{"compound": "La2AgSn3", "space_group": "Fmmm, No. 69", "method": "DFT (r2SCAN)", "400–700 nm absorption cross section per volume of a sphere in water in the small-particle limit [μm²/μm³]": 15, "700–1350 nm absorption cross section per volume of a sphere in water in the small-particle limit [μm²/μm³]": 4.7}
{"compound": "Zr4BS3", "space_group": "Cmmm, No. 65", "method": "DFT (r2SCAN)", "400–700 nm absorption cross section per volume of a sphere in water in the small-particle limit [μm²/μm³]": 22, "700–1350 nm absorption cross section per volume of a sphere in water in the small-particle limit [μm²/μm³]": 5.4}
{"compound": "NiPS", "space_group": "P213, No. 198", "method": "DFT (r2SCAN)", "400–700 nm absorption cross section per volume of a sphere in water in the small-particle limit [μm²/μm³]": 9.9, "700–1350 nm absorption cross section per volume of a sphere in water in the small-particle limit [μm²/μm³]": 7.3}
{"compound": "TaMoRhPt", "space_group": "Pmmm", "method": "DFT (r2SCAN)", "400–700 nm absorption cross section per volume of a sphere in water in the small-particle limit [μm²/μm³]": 9.2, "700–1350 nm absorption cross section per volume of a sphere in water in the small-particle limit [μm²/μm³]": 4.2}
{"compound": "Mg4InSn5", "space_group": "P4/mmm", "method": "DFT (r2SCAN)", "400–700 nm absorption cross section per volume of a sphere in water in the small-particle limit [μm²/μm³]": 8.3, "700–1350 nm absorption cross section per volume of a sphere in water in the small-particle limit [μm²/μm³]": 1.6}
{"compound": "ScHf3Zr2N6", "space_group": "C2/m, No. 12", "method": "DFT (r2SCAN)", "400–700 nm absorption cross section per volume of a sphere in water in the small-particle limit [μm²/μm³]": 62, "700–1350 nm absorption cross section per volume of a sphere in water in the small-particle limit [μm²/μm³]": 1.3}
{"compound": "NiIrSi2", "space_group": "Pmc21", "method": "DFT (r2SCAN)", "400–700 nm absorption cross section per volume of a sphere in water in the small-particle limit [μm²/μm³]": 10, "700–1350 nm absorption cross section per volume of a sphere in water in the small-particle limit [μm²/μm³]": 4.7}
{"compound": "CoRuS2", "space_group": "P-4m2, No. 115", "method": "r2SCAN+rVV10", "400–700 nm absorption cross section per volume of a sphere in water in the small-particle limit [μm²/μm³]": 13, "700–1350 nm absorption cross section per volume of a sphere in water in the small-particle limit [μm²/μm³]": 3.9}
{"compound": "MgHf", "space_group": "R-3m, No. 166", "method": "DFT (r2SCAN)", "400–700 nm absorption cross section per volume of a sphere in water in the small-particle limit [μm²/μm³]": 14, "700–1350 nm absorption cross section per volume of a sphere in water in the small-particle limit [μm²/μm³]": 4.7}
{"compound": "AlB2-type hafnium diboride", "method": "DFT (r2SCAN)", "400–700 nm absorption cross section per volume of a sphere in water in the small-particle limit [μm²/μm³]": 13, "700–1350 nm absorption cross section per volume of a sphere in water in the small-particle limit [μm²/μm³]": 4.8}
{"compound": "La2Rh2Sn", "space_group": "P4/mbm, No. 127", "method": "DFT (r2SCAN)", "400–700 nm absorption cross section per volume of a sphere in water in the small-particle limit [μm²/μm³]": 15, "700–1350 nm absorption cross section per volume of a sphere in water in the small-particle limit [μm²/μm³]": 4.9}
{"compound": "Sr2La4Sn3O2", "space_group": "I4/mmm, No. 139", "method": "DFT (r2SCAN)", "400–700 nm absorption cross section per volume of a sphere in water in the small-particle limit [μm²/μm³]": 17, "700–1350 nm absorption cross section per volume of a sphere in water in the small-particle limit [μm²/μm³]": 6.6}
{"compound": "CaLaIn2", "space_group": "Fm-3m, No. 225", "method": "DFT (r2SCAN)", "400–700 nm absorption cross section per volume of a sphere in water in the small-particle limit [μm²/μm³]": 19, "700–1350 nm absorption cross section per volume of a sphere in water in the small-particle limit [μm²/μm³]": 5.8}
{"compound": "Cu3Au12Zn", "space_group": "P4/mmm, No. 123", "method": "DFT (r2SCAN)", "400–700 nm absorption cross section per volume of a sphere in water in the small-particle limit [μm²/μm³]": 29, "700–1350 nm absorption cross section per volume of a sphere in water in the small-particle limit [μm²/μm³]": 1.2}
{"compound": "Ca3Au2Ge4", "space_group": "C2/m, No. 12", "method": "DFT (r2SCAN)", "400–700 nm absorption cross section per volume of a sphere in water in the small-particle limit [μm²/μm³]": 15, "700–1350 nm absorption cross section per volume of a sphere in water in the small-particle limit [μm²/μm³]": 7.4}
{"compound": "MgZrNi2", "space_group": "P4/mmm, No. 123", "method": "DFT (r2SCAN)", "400–700 nm absorption cross section per volume of a sphere in water in the small-particle limit [μm²/μm³]": 17, "700–1350 nm absorption cross section per volume of a sphere in water in the small-particle limit [μm²/μm³]": 7.9}
{"compound": "ZrTi2SnC", "space_group": "P4/mmm, No. 123", "method": "DFT (r2SCAN)", "400–700 nm absorption cross section per volume of a sphere in water in the small-particle limit [μm²/μm³]": 12, "700–1350 nm absorption cross section per volume of a sphere in water in the small-particle limit [μm²/μm³]": 5.6}
{"compound": "Sn6TeSe3S2", "space_group": "C2/m, No. 12", "method": "r2SCAN+rVV10", "400–700 nm absorption cross section per volume of a sphere in water in the small-particle limit [μm²/μm³]": 10, "700–1350 nm absorption cross section per volume of a sphere in water in the small-particle limit [μm²/μm³]": 2.5}
{"compound": "Y4Au3Zn", "space_group": "Pmm2, No. 25", "method": "DFT (r2SCAN)", "400–700 nm absorption cross section per volume of a sphere in water in the small-particle limit [μm²/μm³]": 32, "700–1350 nm absorption cross section per volume of a sphere in water in the small-particle limit [μm²/μm³]": 5.2}
{"compound": "Ti3Ni20B6", "space_group": "Fm-3m", "method": "DFT (r2SCAN)", "400–700 nm absorption cross section per volume of a sphere in water in the small-particle limit [μm²/μm³]": 12, "700–1350 nm absorption cross section per volume of a sphere in water in the small-particle limit [μm²/μm³]": 3.8}
{"compound": "LaRh2Ga3", "space_group": "Cmcm, No. 63", "method": "DFT (r2SCAN)", "400–700 nm absorption cross section per volume of a sphere in water in the small-particle limit [μm²/μm³]": 20, "700–1350 nm absorption cross section per volume of a sphere in water in the small-particle limit [μm²/μm³]": 5.2}
{"compound": "Sr3Ag4Au2", "space_group": "C2/m, No. 12", "method": "DFT (r2SCAN)", "400–700 nm absorption cross section per volume of a sphere in water in the small-particle limit [μm²/μm³]": 30, "700–1350 nm absorption cross section per volume of a sphere in water in the small-particle limit [μm²/μm³]": 11}
{"compound": "ZrRhSi", "space_group": "P-62m", "method": "DFT (r2SCAN)", "400–700 nm absorption cross section per volume of a sphere in water in the small-particle limit [μm²/μm³]": 12, "700–1350 nm absorption cross section per volume of a sphere in water in the small-particle limit [μm²/μm³]": 4.1}
{"compound": "CaZrB4", "space_group": "P6/mmm, No. 191", "method": "DFT (r2SCAN)", "400–700 nm absorption cross section per volume of a sphere in water in the small-particle limit [μm²/μm³]": 14, "700–1350 nm absorption cross section per volume of a sphere in water in the small-particle limit [μm²/μm³]": 8.2}